Task: estimate the r²SCAN with HSE06 band edges result for interstitial titanium in zircon (ZrSiO4) (remark: a lower state may be missing; an unsure finite-size correction).
Answer: zero-phonon line for hole capture in charge state +2 3.27 eV, dFC (hole capture, initial charge state +2) 0.90 eV, average phonon energy ⟨ħω⟩ for hole trapping at a defect of charge +2 80 meV, lower bound on the HR factor for hole capture at charge +2 11.3, classical hole capture barrier (q = +2) 1.55 eV and 300 K emission peak width (FWHM) for capture of a VBM hole by the +2 charge state 0.66 eV